Calculated properties

substrate-free ZrO2 film with a thickness of 8 cation layers, cut parallel to the (011) plane of the polar Pca21 crystal, polar axis: c, biaxial strain: +1.5%, adsorbates: none, face labels: by as-cut polarization | r2SCAN+rVV10 (remark: not checked against measurements; the film left that phase as it relaxed, and what it became depends on the search) | mean bond distance from O to its 3 nearest-neighbor cations at the surface the polarization points toward: 2.17 angstrom | average net atomic charge (Bader) of oxygen with 3 cation neighbors at the polarization's positive face: -1.32 e
slab model of the tetragonal HfO2 (101) surface (P42/nmc, free-standing, 5 cation layers), Miller indices refer to a 3.6 × 3.6 × 5.2 Å cell, 2×1 supercell, clean surfaces | r2SCAN+rVV10 (remark: not checked against measurements) | avg. bond length of surface O (CN = 3): 2.22 angstrom | Bader partial charge averaged over surface oxygen atoms bridging 3 cations: -1.34 e | avg. bond length of surface O (CN = 4): 2.19 angstrom | Bader partial charge averaged over surface oxygen atoms bridging 4 cations: -1.33 e